compound, case, theory, remark, (+6/+4) charge transition level above the a-InGaZnO4 VBM [eV]
O-site N with added F close to the a-SiO2/a-InGaZnO4 interface, "z = 1.3 Å into amorphous InGaZnO4, with z = 0 at interface 1", TASK, one site in one model; one charge is only metastable; the glass itself may hold the carrier; includes a wider rearrangement of the stack; an unsure charge correction; its depth differs with its charge; the same calculation in HSE06 missed its lab check, -0.19